Computed values

Within rev-vdW-DF2, In4Ga2Se5S in P3m1 (-1.2% axial strain in the [1-100] direction) is found to have a CBM effective mass of 0.07 m_0.
Li2HgSiSSe3 in Cm was studied in PBEsol, where its CBM effective mass equals 0.18 m_0.